Calculated properties

LDA predicts that HgMg3Se4 [P-43m] (remark: doubtful) has a ⟨ε$_∞$⟩ of 6.280 and a long-wavelength index of refraction (isotropic average) of 2.506. r2SCAN+rVV10 gives SbPTeSe2 [Cm] (on the lattice of SbAsTeSe2) (remark: doubtful: the gap is so narrow that the bands may be crossed or inverted) a computed band gap of 0.02 eV. PBEsol gives Be2SnGeP4 [I-4] (-1.5% biaxial strain in the (001) plane, other dimensions held) an E(ε) − E(0) of 5.200 meV atom⁻¹ and a mean in-plane stress σ$_∥$ (positive = tensile) of -3.119 GPa. r2SCAN gives Ca$_2$MgS$_3$ [Immm] a volume of 21.3 A^3/atom. HSE12s+SOC gives AgIr$_7$ [P4/mmm] (biaxially strained by -0.5% in the (110) plane) a volume of 14.3 A^3/atom. PBEsol gives AlB [R3m] a DOS within ~0.2 eV of E$_F$ of 0.197 states/eV per atom, an avg. Fermi velocity v$_F$ of 11.44 10⁵ m/s, a polarization-averaged intraband plasma energy of 8.283 eV, a ħω_p,ab of 7.854 eV, a ħω_p,c of 9.080 eV and a bulk resistivity × MFP, directional mean of 9.071 10⁻¹⁶ Ω m². PBEsol predicts that Ca$_2$O$_{10}$SiSnTi$_2$ [C2] (biaxially strained by +0.75% in the (010) plane) has a volume of 12.4 A^3/atom. DD-r2SCANH gives Br$_4$I$_2$InNaSr$_2$ [P1] (at p = 0.5 GPa) a computed E$_g$ (direct) of 5.233 eV. PET-OMAD-S (machine-learned potential) predicts that Be$_3$HgTe$_4$ [P$\bar{4}$3m] (biaxially strained by -1.5% in the (110) plane) has an E(ε) − E(0) of 3.510 meV atom⁻¹ and a mean in-plane stress σ$_∥$ (positive = tensile) of -1.529 GPa. PBEsol predicts that ordered Cd$_{0.8}$Hg$_{0.2}$O [I4/m] has a computed band gap of 0.00 eV. PBEsol predicts that B3P2Sb [Imm2] (+3.6% uniaxial strain along [100]) has an E(ε) − E(0) of 15.40 meV atom⁻¹ and a uniaxial tensile stress (negative in compression) of 9.977 GPa. mBEEF predicts that BaPtSn$_3$ [I4mm] has a heat of formation of -0.78 eV per atom.